Computed values

crystal, case, method, remark, C 2p share of the extra electron's orbital in the rearranged anion [%], B 2p share of the extra electron's orbital in the rearranged anion [%], share of the extra electron's orbital in the rearranged anion that lies outside the free atoms' occupied shells [%], root-mean-square radius of the extra electron's orbital in the rearranged anion [Å]
gaseous BMe2(CH2Ph), name: (benzyl)dimethylborane, ωB97M-V//ωB97X-D3(BJ), the ion is at best metastable, 77, 11, 6, 2.4